Simulation summary

formula	space group	functional	V/N [A^3/atom]
BMg32Si15	Im-3m, cubic	r2SCANh	20.8